{"compound": "W diffusion along the coincidence interface of Rh(111) with Ta-terminated WC-type TaN(0001)", "system": "matched at 16:13 surface cells, rotated by 13.9°, TaN strained by 1.5% and 1.5%", "method": "RPBE", "remark": "the same calculation in r2SCAN missed its lab check; an idealized interface", "energy of substitutional W relative to the lowest-energy W configuration there [eV]": 0.00}